DFT results

Within TASK, the (001) surface of V2Pd5 (space group C2/c) (7.0 Å film) is found to have a density of states N(E) averaged over approximately E_F ± 0.2 eV of 0.772 states/eV per atom, a degree of spin polarisation around E_F of 50.34 % and a highest spin moment of any atom of 2.279 μ_B.
Ru2Si (space group No. 12) was studied in r2SCAN, where its density of states N(E) averaged over approximately E_F ± 0.2 eV equals 0.625 states/eV per atom.
Within MS-PBEl, a nanosheet of WOF3 (space group No. 63) (layer number N = 1) is found to have a density of states N(E) averaged over approximately E_F ± 0.2 eV of 0.802 states/eV per atom.
Mn2Fe4Ni (space group No. 166) was studied in PBEsol, where its density of states N(E) averaged over approximately E_F ± 0.2 eV equals 1.516 states/eV per atom, its G_H equals 161.4 GPa, its Young's modulus (Voigt–Reuss–Hill average) equals 411.0 GPa, its elastic tensor component C11 equals 572.9 GPa, its elastic tensor component C12 equals 201.5 GPa and its elastic tensor component C13 equals 137.9 GPa.
Within r2SCAN, WSTe(001) (space group No. 216) (10.2 Å slab) is found to have a density of states N(E) averaged over approximately E_F ± 0.2 eV of 0.550 states/eV per atom.
InAl8(100) (space group No. 139) (4.4 Å slab) was studied in MS1, where its density of states N(E) averaged over approximately E_F ± 0.2 eV equals 0.521 states/eV per atom.
Within r2SCAN, Hf2Co6B(111) (space group No. 225) (12.9 Å slab) is found to have a density of states N(E) averaged over approximately E_F ± 0.2 eV of 0.494 states/eV per atom, a degree of spin polarisation around E_F of -51.26 % and a highest spin moment of any atom of 1.309 μ_B.
Zr2ZnAl(100) (space group No. 139) (8.6 Å slab) was studied in PBEsol, where its density of states N(E) averaged over approximately E_F ± 0.2 eV equals 0.894 states/eV per atom.
Within r2SCAN, a (101) film of WGe2 (about 12 Å thick, with As for the outermost Ge) is found to have a density of states N(E) averaged over approximately E_F ± 0.2 eV of 0.277 states/eV per atom.
RhCu4Al5(110) (space group No. 83) (9.3 Å slab) was studied in HISS, where its density of states N(E) averaged over approximately E_F ± 0.2 eV equals 0.248 states/eV per atom.
Within PBEsol, Mo2Rh2Pt5 (space group No. 12) is found to have a density of states N(E) averaged over approximately E_F ± 0.2 eV of 0.866 states/eV per atom, a G_H of 139.0 GPa, a Young's modulus (Voigt–Reuss–Hill average) of 360.9 GPa, a Poisson's ratio ν_H in the Hill approximation of 0.298, an aggregate compressional wave velocity V_P of 5.281 km/s and a polycrystalline shear wave velocity of 2.831 km/s.
Within MVS, ScAg4(110) (space group No. 87) (9.2 Å slab) is found to have a density of states N(E) averaged over approximately E_F ± 0.2 eV of 0.598 states/eV per atom.